| Formula | Symmetry | Case | Functional | Surface energy per unit area [J/m2] |
|---|---|---|---|---|
| tetragonal In2HgGeAs4 | I-42m, no. 121 | (114) facet | r2SCAN+rVV10 | 0.72 |
| orthorhombic PtHo | Cmcm, no. 63 | (010) facet | r²SCAN | 1.17 |
| tetragonal CdSiBi2 | I-42d, no. 122 | (103) facet | r2SCAN+rVV10 | 0.51 |
| triclinic GaZn3AgS5 | P1, no. 1 | (010) facet | r²SCAN | 0.42 |